{"formula": "CHA-type SiGeO4 with 10 CH2 bridges", "xc": "The DFT code (rVV10)", "static dielectric constant εs": 3.90, "H2O binding energy (BE) [kJ/mol]": 55.2, "volumetric mass density [g cm⁻³]": 1.99}